Calculated properties

r²SCAN predicts that In segregant at the Σ3 (112)[1-10] STGB in bcc Mo (substitutional at the most open Mo site, one solute per 0.73 nm²) (remark: this method missed its lab check) has a segregation energy ΔE_seg from a bulk Mo substitutional site (negative if bound) of -0.23 eV.